magnesium platinum germanide (Mg3Pt12Ge) (P4/mmm) was studied in DFT (r2SCAN), where its Pt 5d projected DOS at the Fermi level (states/eV per Pt atom) equals 0.88, its Ge 4s projected DOS at the Fermi level (states/eV per Ge atom) equals 0.076 and its Ge 4p projected DOS at the Fermi level (states/eV per Ge atom) equals 0.17.
Within DFT (r2SCAN), ScNi2Sn3 intermetallic (I4/mmm) is found to have a Sc 3d projected DOS at the Fermi level (states/eV per Sc atom) of 0.85, a Ni 3d projected DOS at the Fermi level (states/eV per Ni atom) of 0.46, a Sn 5s projected DOS at the Fermi level (states/eV per Sn atom) of 0.043 and a Sn 5p projected DOS at the Fermi level (states/eV per Sn atom) of 0.27.